Computed values

Within TASK, PbSnS2 in P4/mmm is found to have a calculated band gap of 0.24 eV. In the lab, PbSnS2 (Pnma) shows an optical gap of 1.05 eV.
rhombohedral In4AlPAs4 in R3m (-2% uniaxial strain parallel to [11-20]) was studied in PBEsol0, where its V/N equals 25.7 A^3/atom.
Within HSE, rhombohedral Ca2Ni3As in R-3m is found to have a ΔEf of -0.37 eV atom⁻¹.
Within HSE, La2AgGa3 in P3m1 is found to have a ΔEf of -0.66 eV atom⁻¹.
Within HSE12, β-Fe2Ge is found to have a calculated band gap of 0.00 eV.
monoclinic K2Ag2ThS4 in C2/m (-0.8% uniaxial strain parallel to [100]) was studied in HSE (remark: without LO-TO splitting), where its top zone-centre optical mode equals 287 cm^-1.
orthorhombic SnSiO4 in P2221 was studied in r²SCAN, where its electron effective mass m* equals 0.65 m_0.
Within PET-OMAD-S (machine-learned potential), BaCu2GaS4 in I-42m is found to have a bulk elastic modulus of 64 GPa.
Within r²SCAN, tetragonal In2B3N5 in I-4m2 (under an applied pressure of 2 GPa) is found to have a calculated direct band gap of 0.913 eV.
Within MACE-MPA-0 (machine-learned potential), MgCdZn2O4 in I-4m2 is found to have a bulk elastic modulus of 148 GPa.
Within r²SCAN+D3(BJ)-ATM, rhombohedral MgGa2HfO6 in R3 (+2.4% uniaxial strain parallel to [11-20]) is found to have an average ε∞ of 3.958 and an isotropically averaged refractive index n(λ → ∞) of 1.989.
Within r²SCAN+rVV10, monoclinic SrIn2I4 in C2/m is found to have a minimum first-shell coordination distance d_min of I of 3.231 angstrom and a longest I–X distance (X = first-shell neighbor) of 3.667 angstrom.
Within SevenNet-0 (machine-learned potential), B19 WIr (biaxially strained by -2.25% in the (010) plane) is found to have a lowest zone-centre optic mode frequency (negative when imaginary) of 69.82 cm^-1.
Within GGA-PBEsol, CaAg2SnSe4 in I-4 is found to have a ΔEf of -0.57 eV atom⁻¹.
tetragonal RbKCa2Sb2 in P4mm was studied in HSE, where its ΔEf equals -0.90 eV atom⁻¹.
Within r²SCAN, Cd4HgSSe4 in R3m (-0.8% biaxial strain in the (0001) plane) is found to have a calculated band gap of 0.49 eV.
Within HSE, monoclinic SnTaNbO6 in Cm (biaxially strained by -1% in the (001) plane) is found to have a calculated band gap of 3.40 eV.
Within vdW-DF-cx, Ba2SrSb2 in P-3m1 (remark: without LO-TO splitting) is found to have a top zone-centre optical mode of 125 cm^-1.
Within r²SCAN, monoclinic Mg4GeSe2S3 in Cm is found to have a ΔEf of -1.28 eV atom⁻¹.
monoclinic Ta5Ru in C2/m was studied in r²SCAN, where its V/N equals 17.1 A^3/atom.
Within r²SCAN+rVV10, monoclinic Sc3Co6CdIn2 in C2/m is found to have a V/N of 14.4 A^3/atom.
triclinic Sb2SnSe5 in P1 (biaxially strained by -2.4% in the (001) plane) was studied in r²SCAN+D3(BJ), where its longest Sn–X distance (X = first-shell neighbor) equals 2.564 angstrom and its out-of-plane strain ε⊥ for the (001) orientation equals 1.891 %.
Within HSEsol, rhombohedral CsIBr2 in R-3m is found to have an elastic stiffness c13 of 3.97 GPa, an elastic stiffness c33 of 25.15 GPa, an elastic stiffness c44 of 4.82 GPa, a νH of 0.283, a vL (polycrystal) of 1.982 km/s and a polycrystalline transverse sound velocity of 1.090 km/s.
Within mBEEF, monoclinic Au2HgSiS3Te in Cm is found to have a hole effective mass mh* harmonically averaged over directions of 0.458 m_0.
Within r²SCAN, Ni2In-type MnCoGe (+3% axial strain along [11-20] at fixed cross-section) is found to have an average nearest-neighbour interatomic distance of 2.462 angstrom, a minimum first-shell coordination distance d_min of Co of 2.361 angstrom and a longest Co–X distance (X = first-shell neighbor) of 2.746 angstrom.
Within HSE, monoclinic Cs2Zn2SnTe4 in C2/m (cell parameters taken from Cs2Cd2SnTe4) is found to have a calculated direct band gap of 1.539 eV.
tetragonal TaRhNi2 in I-4m2 was studied in GGA-PBEsol, where its Debye temperature (elastic) equals 398.9 K.
orthorhombic Zr2InAl in Cmmm was studied in GGA-PBEsol, where its electrical resistivity at 300 K equals 23.4 μΩ cm.
tetragonal Ta2CO in P4/mmm was studied in MACE-MPA-0 (machine-learned potential), where its elastic stiffness c44 equals 87.37 GPa, its νH equals 0.357, its vL (polycrystal) equals 6.327 km/s, its polycrystalline transverse sound velocity equals 2.983 km/s and its Debye temperature (elastic) equals 447.1 K.
MgY2S3 in P-3m1 was studied in HSE, where its density of states within about 0.2 eV of the Fermi energy equals 0.215 states/eV per atom.
tetragonal Cd9Li in P4/mmm was studied in r²SCAN+SOC, where its V/N equals 20.9 A^3/atom.
Within r²SCAN+rVV10, monoclinic Ag2CdSnS4 in Pm (+4.5% axial strain along [100] at fixed cross-section) is found to have an elastic strain energy of 12.78 meV per atom and a uniaxial stress (+ tensile, − compressive) of 3.652 GPa.